DFT results

At the r2SCAN+rVV10 level, Sr$_{3}$Pd$_{2}$ [#139] shows a magnetic moment of 0.00 μB/atom.
At the r2SCANh level, Zn2SnGeN4 [Pmn21] shows a magnetic moment of 0.00 μB/atom.
At the r2SCAN+U level, ferrous dithionate [#2] shows a magnetic moment of 0.00 μB/atom.
According to DFT-PBEsol, Fe$_{2}$Co$_{3}$Ga [#164] has a magnetic moment of 1.60 μB/atom.
According to r2SCAN+rVV10, In$_{5}$Te$_{6}$ [#166] has a magnetic moment of 0.00 μB/atom.
According to r2SCAN+U+rVV10, AlVSe$_{2}$O$_{8}$ [#14] has a magnetic moment of 0.00 μB/atom.
At the DFT-r2SCAN level, terbium sesquitelluride [#70] (remark: 4f moments left out) shows a magnetic moment of 0.00 μB/atom.
At the DFT-r2SCAN level, octalithium plumbate [#148] shows a magnetic moment of 0.00 μB/atom.
According to DFT-r2SCAN, Ta5NbC6 [C2/m] has a magnetic moment of 0.00 μB/atom.
According to r2SCAN+rVV10, trilithium vanadate [#31] has a magnetic moment of 0.00 μB/atom.
At the r2SCANh level, zincblende gallium monophosphide [#216] shows a magnetic moment of 0.00 μB/atom.
At the DFT-HSE06 level, Li$_{2}$CdTiO$_{4}$ [#121] shows a magnetic moment of 0.00 μB/atom.
According to DFT-r2SCAN, FeCoB$_{3}$ [#63] has a magnetic moment of 0.58 μB/atom.
According to DFT-r2SCAN, CoAl$_{6}$ [#63] has a magnetic moment of 0.00 μB/atom.
According to DFT-r2SCAN, MgTiN$_{2}$ [#166] has a magnetic moment of 0.00 μB/atom.
At the DFT-r2SCAN level, LaCuO2 [P3m1] shows a magnetic moment of 0.00 μB/atom.